We ran PBEsol on Al2CO (P-6m2) and found that its density is 3.242 g/cm³, its mean distance to the nearest neighbour is 1.994 Å and its mean distance from Al to its 4 nearest neighbours is 2.004 Å. In the lab, Al2CO (wurtzite, P63mc) shows a density of 3.09 g/cm³ (X-ray density). We ran PBE on the (100) surface of VTiO4 (Cmmm) (13.0 Å film) and found that its work function is 5.64 eV. When In substituting for Mo in a sheet of WMoS4 (under +1% of biaxial strain in its plane, 16.7% In) is calculated with HSE06@PBE (remark: doubtful), the electron affinity is 4.87 eV. We ran PBEsol on Li2CuAgGa4S8 (Amm2) and found that its energy of mixing from LiCuGa2S4 and LiAgGa2S4 in the I-42m structure is 4.998 meV/atom. When a neutral Mg-on-Zn antisite (site 2 of 3) in MgCd2Zn3O6 (P3m1) (36-atom cell, from the pure elements) is calculated with PET-OMat-S (machine-learned potential), the formation energy is -2.38 eV. When the (100) surface of LuNi2B2C (lutetium nickel borocarbide) (I4/mmm, no. 139) (6.9 Å thick film) is calculated with r2SCAN, the work function is 4.28 eV. We ran HSE06@PBE on zinc-blende gallium monoarsenide(110) surface (4.0 Å thick film) and found that its calculated band gap is 2.18 eV. When bulk GaAs (ZnS type, F-43m) is measured, the band gap is 1.35 eV (298 K). We ran PBE on a (010) film of PtNiGeSi (about 12 Å thick, with Ir for the outermost Pt) and found that its work function is 4.76 eV. When the (11-20) surface of Pb3CdS4 (lead cadmium sulfide) (R-3m, no. 166) (4.1 Å thick film) is calculated with PBEsol, the electron affinity is 3.03 eV. We ran PBEsol on a (001) film of ThGe2 (about 10 Å thick, with Sc for the outermost Th) and found that its density of states within about 0.2 eV of the Fermi level is 0.519 states/eV per atom. We ran PBE on the (10-10) surface of Mo3TlTe3 (molybdenum thallium telluride) (P63/m, no. 176) (8.4 Å thick film) and found that its surface energy is 0.08 J/m2. When substitutional oxygen on the fluorine site in α-potassium acid fluoride (substitution level 1/16) is calculated with HSE03, the calculated widest gap near the Fermi level is 4.364 eV, the calculated gap between filled and empty levels is 3.541 eV, the net spin moment of the cell is 1 μB and the largest spin moment on one atom is 0.369 μB.